{"formula": "N-decorated O vacancy near the interface of amorphous Al2O3 on amorphous InGaZnO4", "case": "distance from interface 1 into the amorphous InGaZnO4: 1.5 Å", "xc": "TASK", "remark": "one site in one model; shallow levels aren't counted; the passivant doesn't stay bonded at the defect; the defect moves or rebonds away from this site; a nearby site is lower; a lower state of another sort isn't counted; includes a wider rearrangement of the stack; its depth differs with its charge", "stable defect charge at E_F − E_V = 0, with E_V that of a-InGaZnO4 [e]": 4, "stable charge q with the Fermi energy at the amorphous InGaZnO4 conduction-band edge [e]": -1}
{"formula": "C_O close to the interface of the a-SiO2/a-InGaZnO4 heterostructure, model no. 2", "case": "distance from interface 1 into the amorphous SiO2: 1.7 Å", "xc": "TASK", "remark": "one site in one model; shallow levels aren't counted", "stable defect charge at E_F − E_V = 0, with E_V that of a-InGaZnO4 [e]": 2, "stable charge q with the Fermi energy at the amorphous InGaZnO4 conduction-band edge [e]": 0.00}